Calculated properties

Q: What does DFT-PBEsol give for SrTl$_{3}$(111) surface (Pm$\bar{3}$m) (thickness t = 14.1 Å)?
A: The work function is 3.31 eV.

Task: estimate the BEEF-vdW result for a (110)-oriented film of Mg$_{8}$La (approx. thickness: 14 Å, orientation: {100} (parent cubic basis), substitution: In for outermost Mg).
Answer: work function 4.21 eV

Q: What does DFT (LDA) give for V$_{4}$Al$_{3}$(100) surface (I4/mmm) (thickness t = 6.2 Å)?
A: The work function is 3.77 eV.

Task: estimate the DFT-PBEsol result for a (010)-oriented film of MgNi$_{5}$ (~11 Å thick, outermost Ni replaced by Pd).
Answer: work function 5.05 eV